| compound | symmetry | functional | E<sub>form</sub> [eV per atom] |
|---|---|---|---|
| Sb<sub>2</sub>OS<sub>2</sub> | Pmmn | r2SCAN+D4 | -0.60 |
| PbSiF6 | R-3m | r2SCAN+rVV10 | -3.20 |
| (CO2)(BrCl) | P21 | HSE06+D3 | -0.82 |
| HfCo<sub>6</sub>BP<sub>3</sub> | P-6m2 | DFT (r2SCAN) | -0.55 |